Simulation summary

[r2SCAN] Ga₃Al₂N₃As₂ [R3m, no. 160]: lowest optical-branch frequency at the BZ center (negative for an imaginary mode) = 52.78 cm-1
[MACE-MPA-0 (machine-learned potential)] HfTaAsP [P-6m2]: lowest optical-branch frequency at the BZ center (negative for an imaginary mode) = 66.26 cm-1